DFT results

harmonic transition-state theory on r2SCAN+rVV10//rev-vdW-DF2 run on CH3O* → CH3* + O* on the Si-terminated NbSi2(10-12) surface (remark: the same calculation in rev-vdW-DF2 missed its lab check on barriers; a structure isn't fully relaxed; the surface itself rearranges) finished: log10 of the forward rate constant in s⁻¹ (200 °C) = -1.0, log10 of the forward rate constant in s⁻¹ (300 °C) = 1.6, log10 of the forward rate constant in s⁻¹ (400 °C) = 3.4
r2SCAN+rVV10//rev-vdW-DF2 run on NHNH* dissociation to 2 NH* on Mo(110) (remark: the same calculation in rev-vdW-DF2 missed its lab check) finished: activation barrier from the adsorbed reactant = 0.25 eV, energy of the transition state relative to the gas-phase reactant = -3.75 eV
HSE run on Al_Zr in W(001)/o-Hf0.5Zr0.5O2/W(001), host: orthorhombic Hf0.5Zr0.5O2, site coordination: 7 O, separation from the outer electrode plane at interface 2: 8.0 Å, density: 7.5×10¹³ cm⁻² (remark: one site in one model; a hybrid's energy for a metal is a doubtful reference; not checked against measurements) finished: formation energy at the electrode's Fermi level (against fcc Al and hcp Zr) = 1.88 eV
LAK on r2SCAN geometries run on amorphous InGaZnO4 (cooled at 3 K/ps), Ga atom (bonded to 4 O; 2.89 Å from the defect) at interstitial H (charge -1; as H on metal; nearest metals Ga at 1.6 Å, Zn at 1.8 Å, Zn at 2.5 Å, Ga at 2.6 Å and Zn at 2.7 Å) (remark: such values missed their lab check; a learned potential made the glass; usually not the lowest form at this charge) finished: quadrupole coupling C_Q of ⁷¹Ga = -12.5 MHz
rev-vdW-DF2//r2SCAN+rVV10 run on pristine InP(110) after adsorption of 4.1 HF/nm², removal of one surface atom as PF3(g), cell area 1.47 nm² (remark: not checked against measurements; a rebuilt layer, which a real surface needn't reach; an upper bound) finished: removal energy (at the easiest site found, with any ligands taken from the surface) = 1.79 eV
r2SCAN molecular dynamics run on pristine Cu(111), one impact of a neutral 25 eV Ar atom, projectile launched perpendicular to the surface, aimed to miss one top-layer copper atom by 0.71 Å and another by 1.90 Å, 0 K target, depths taken from the highest host atom, negative above it (remark: one trajectory, not a mean) finished: kinetic energy of the projectile (at 1.2 fs) = 25.02 eV, kinetic energy of the projectile (at 7.1 fs) = 24.98 eV, kinetic energy of the projectile (at 13 fs) = 24.75 eV, kinetic energy of the projectile (at 19 fs) = 23.55 eV, kinetic energy of the projectile (at 25.4 fs) = 15.37 eV, kinetic energy of the projectile (at 28.6 fs) = 7.57 eV
rev-vdW-DF2 run on CH2CC on CsCl-type RuSi(110) terminated by both Ru and Si finished: shortest bond from adsorbate C to surface Si = 1.84 Å, shortest bond from adsorbate C to surface Ru = 2.08 Å, longest C-C bond length within the adsorbate = 1.37 Å, C-H bond length within the adsorbate = 1.09 Å
r²SCAN run on (41-54) twin boundary in hexagonal close-packed ruthenium (remark: this method missed its lab check) finished: grain boundary energy = 2.171 J/m², excess volume per area = 0.29 Å
r2SCAN + SOC run on full-Heusler SnZrNi2, r²SCAN geometry finished: product ρλ of resistivity and mean free path (constant mean free path) = 13.8 ×10⁻¹⁶ Ω m²
HSE06 on r2SCAN geometries run on hexagonal SiC (silicon carbide) (P6_3mc), 4H polytype, pure shear stress on the (0001) plane in the [1-100] direction (remark: on a coarse k-mesh that may miss the band edges) finished: band gap (at r2SCAN's highest stress) = 0.29 eV
ωB97M-V//r2SCAN+rVV10 run on amorphous Al2O3 with 7.2×10¹⁴ OH/cm², reaction O-H* + SiH3Cl → O-SiH2Cl* + H2, supercell area of 1.11 nm² (remark: not checked against measurements; one patch of a glass that a learned potential made; other bonds change too; the slab has a lower form) finished: reaction energy (from the separated reactants to the adsorbed products) = -1.30 eV, reaction energy (from the separated reactants to the separated products) = -1.18 eV, desorption energy of the gaseous product = 0.12 eV
ωB97X-D3(BJ) run on gaseous ZnH(SH), name: hydrido(sulfanyl)zinc finished: Zn-H distance (center to ligand) = 1.529 Å, Zn-S distance = 2.167 Å, H-Zn-S angle = 179 degrees
r2SCAN+rVV10 on rescaled rev-vdW-DF2 geometries run on Ru in place of one Si atom in the top plane of the Si-terminated TaSi2(10-12) surface, Ru relaxes off the site (remark: the same calculation in rev-vdW-DF2 missed its lab check on pure metals) finished: substitution energy (Ru taken from solid Ru, Si returned to solid Si) = 1.99 eV, segregation energy (from the like site 4.2 Å deep, negative if this site is favored) = 0.22 eV
harmonic transition-state theory on r2SCAN+rVV10//rev-vdW-DF2 run on rearrangement of adsorbed Ta(CH3O)2(NH) to adsorbed Ta(CH3OH)(CH3O)N on the N-terminated (10-11) surface of ε-TaN (remark: the same calculation in rev-vdW-DF2 missed its lab check on barriers) finished: log10 of the forward rate constant in s⁻¹ (200 °C) = -7.3, log10 of the forward rate constant in s⁻¹ (300 °C) = -3.8, log10 of the forward rate constant in s⁻¹ (400 °C) = -1.4, log10 of the backward rate constant in s⁻¹ (300 °C) = 8.8
r2SCAN ΔSCF on r2SCAN+rVV10 geometries run on bare, unpassivated (100) TiN, C atom (in C4H12NSi; bonded to 3 H and N; one of 2 alike) of the adsorbed product of the step SiMe2(NMe2)2 → SiMe2(NMe2)* + NMe2*, surface coverage 0.86 nm⁻² (remark: not checked against measurements; the product may have lower forms) finished: initial-state part of the C 1s shift (relative to C bonded to 3 H and N in gaseous SiMe2(NMe2)2, after adding the adsorbate-free surface's work function) = 0.15 eV
r²SCAN run on cubic ZrN (zirconium nitride) (Fm-3m), under (111)[11-2] shear, all other stress components relaxed finished: volume change (at 21% shear strain) = 3.5 %, volume change (at 24.5% shear strain) = 4.8 %